DFT results

When K2Na2VMo3O12 (P4mm) (spin-restricted) is calculated with r2SCAN, the calculated electronic band gap is 0.00 eV.
When MoCuSi2 (C2/m) is calculated with r2SCAN, the average volume per atom is 12.9 Å3/atom.
When LuAg3Br6 (C2/m) is calculated with r²SCAN+rVV10, the magnetization M is 0.00 μB per atom.
We ran r²SCAN+rVV10 on NiGaTe2 (P-3m1) and found that its magnetization M is 0.00 μB per atom.
When Sc2VTe5 (C2/m) is calculated with r²SCAN+rVV10, the heat of formation is -1.00 eV/atom.
We ran r²SCAN+rVV10 on ScNiAs (P-62m) and found that its compression modulus is 139 GPa.
When LiInPo2 (I-42d) is calculated with r²SCAN+rVV10, the magnetization M is 0.00 μB per atom.
We ran r2SCAN on LuYRh8B8 (P-4m2) and found that its magnetization M is 0.00 μB per atom.